ωB97M-V//r2SCAN+rVV10 gives SiMe3Cl adsorbed on amorphous SiO2 with 4.1 OH per nm² (coverage 0.69 per nm², intact) (remark: the same calculation in r2SCAN+rVV10 missed its lab check; one small patch, and a learned potential made the glass; the surface is metastable, as it has a lower form) an adsorption energy (negative if bound) of -0.88 eV. HSE06-D3//r2SCAN+rVV10 predicts that atomic S adsorbed on bare Si(100), with buckled dimers (p(2×2)) (coverage 0.85 per nm²) (remark: the same calculation in r2SCAN+rVV10 missed its lab check) has an adsorption energy (negative if bound) of -4.90 eV. rev-vdW-DF2 predicts that 2,2,6,6-tetramethyl-3,5-heptanedione (enol) adsorbed on bare TiN(100) (coverage 0.56 per nm², intact) (remark: the same calculation in r2SCAN+rVV10 missed its lab check) has an adsorption energy (negative if bound) of -1.81 eV. ωB97M-V//r2SCAN+rVV10 predicts that NO on the hydroxylated (-111) facet of monoclinic-phase HfO2 bearing both terminal (2.3 nm⁻²) and bridging (2.3 nm⁻²) OH (coverage 0.76 per nm², intact) (remark: not checked against measurements) has an adsorption energy (negative if bound) of -0.45 eV. optB88-vdW//rev-vdW-DF2 gives F(ads) on Mo(110) (remark: the same calculation in rev-vdW-DF2 missed its lab check) an adsorption energy (negative if bound) of -5.18 eV and a formation energy (against HF(g) and H2(g)) of -1.38 eV. rev-vdW-DF2 predicts that AlHMe2 adsorbed on Ru(0001), with a full layer of H in fcc hollows (coverage 0.99 per nm², intact) (remark: not checked against measurements; counts from the monomer, though the vapour can be largely dimers; a bond of the surface opens) has an adsorption energy (negative if bound) of -1.08 eV. rev-vdW-DF2//r2SCAN+rVV10 predicts that AlMe adsorbed on hydroxylated α-Al2O3(0001), with 15.3 bridging OH per nm² (coverage 0.73 per nm², intact) (remark: not checked against measurements; at best metastable, as a reacted form is lower in r2SCAN+rVV10; a bond of the surface opens) has an adsorption energy (negative if bound) of -0.89 eV. RPBE//rev-vdW-DF2 gives PF3 adsorbed on Rh(111) precovered with 4.0 CO per nm² (1.01 nm² cell) (remark: the same calculation in rev-vdW-DF2 missed its lab check on clean surfaces) an adsorption energy (negative if bound) of -1.11 eV and a change in adsorption energy from the clean surface (positive if weaker) of 0.09 eV. r2SCAN+rVV10//rev-vdW-DF2 predicts that Ir(MeCp)(chd) adsorbed on Ir(111) precovered with 5.0 O per nm² (1.61 nm² cell, chd: 1,3-cyclohexadiene) (remark: the same calculation in rev-vdW-DF2 missed its lab check on clean surfaces) has an adsorption energy (negative if bound) of -1.73 eV and a change in adsorption energy from the clean surface (positive if weaker) of -0.16 eV. RPA@PBEsol//r2SCAN+rVV10 gives EtOH adsorbed on β-Si3N4(0001) with 6.0 NH2 and 6.0 NH per nm² (coverage 0.67 per nm², intact) (remark: not checked against measurements) an adsorption energy (negative if bound) of -0.42 eV. RPBE//rev-vdW-DF2 gives CH3CH2CH3 adsorbed on Si-terminated MnP-type RhSi(011) (axes b < a < c) (remark: the same calculation in rev-vdW-DF2 missed its lab check) an adsorption energy (negative if bound) of 0.20 eV and a formation energy (against CH4(g) and H2(g)) of 1.80 eV. RPBE-D3//r2SCAN+rVV10 predicts that clean p(2×2) Ge(100) with tilted (buckled) surface dimers and adsorbed PCl3 (coverage 0.78 per nm², intact) (remark: the same calculation in r2SCAN+rVV10 missed its lab check; at best metastable, as a reacted form is lower in r2SCAN+rVV10) has an adsorption energy (negative if bound) of -0.67 eV.